Calculated properties

the RPA on formation and cohesion (on r²SCAN's orbitals) run on cristobalite-type germanium(IV) oxide (P4₁2₁2) finished: cohesive energy by the RPA = 4.74 eV per atom, formation energy by the RPA = -1.81 eV per atom; vs experimental value: GeO2 (hexagonal, P3121): formation enthalpy = -132.2 kcal/mol (298 K); GeO2 (tetragonal, P42/mnm): cohesive energy = 4.9919 eV per atom (0 K)
the RPA on formation and cohesion (on r²SCAN's orbitals) run on trigonal dititanium nitride (P3̄1m) finished: cohesive energy by the RPA = 5.91 eV per atom
the RPA on formation and cohesion (on r²SCAN's orbitals) run on tetragonal Ba₃AlO₅ (I4/mcm) finished: cohesive energy by the RPA = 5.20 eV per atom, formation energy by the RPA = -2.88 eV per atom
the RPA on formation and cohesion (on r²SCAN's orbitals) run on orthorhombic YNi₆Zn₆ (Immm) finished: cohesive energy by the RPA = 3.11 eV per atom, formation energy by the RPA = -0.31 eV per atom
the RPA on formation and cohesion (on r²SCAN's orbitals) run on In4AsS3 (I4/mmm) finished: cohesive energy by the RPA = 3.08 eV per atom
the RPA on formation and cohesion (on r²SCAN's orbitals) run on cubic MnRh₂O₄ (Fd3̄m) finished: cohesive energy by the RPA = 4.59 eV per atom
the RPA on formation and cohesion (on r²SCAN's orbitals) run on ZnAlPS (R3m) finished: cohesive energy by the RPA = 3.53 eV per atom, formation energy by the RPA = -0.93 eV per atom
the RPA on formation and cohesion (on r²SCAN's orbitals) run on orthorhombic Ca₄AsBr₅ (Cmmm) finished: cohesive energy by the RPA = 3.57 eV per atom